Simulation summary

compound	symmetry	case	theory	remark	result
cubic diamond (carbon)	-	Li on a lattice site (Li$_\text{C}$), charge 0, spin 3/2, about C3v symmetry, nucleus: C with 3 C at 1.48 Å and 1 Li at 1.74 Å, with the most spin	r2SCAN on HSE06 geometries	in a test radical the isotropic part was over 25% off the all-electron value	isotropic ¹³C hyperfine coupling a 41.1 MHz; axial ¹³C hyperfine coupling b (A∥ = a + 2b) 22.8 MHz
4H-silicon carbide	P6$_{3}$mc	Ta interstitial (Ta$_\text{i}$), 4H polytype, charge +2, spin 1/2, about Cs symmetry, nucleus: C with 3 Si at 1.84 to 1.93 Å and 1 Ta at 2.03 Å, 2.03 Å from the atom with the most spin	PBEsol on HSE06 geometries	-	isotropic ¹³C hyperfine coupling a -5.02 MHz; axial ¹³C hyperfine coupling b (A∥ = a + 2b) 8.45 MHz; net spin on the atom (in its Voronoi cell) 0.090 electrons